Simulation summary

r2SCAN+rVV10 predicts that a vacuum-separated HfO2 (-111) slab containing 6 cation layers and constructed from the monoclinic structure (space group P21/c) (adsorbate-free, 2 Al substituted for Hf and 1 O removed per 44 Å² cell, Al at surface cation sites) (remark: this method missed its lab check) has a segregation energy from the film's middle (negative if favorable) of -0.756 eV per Al.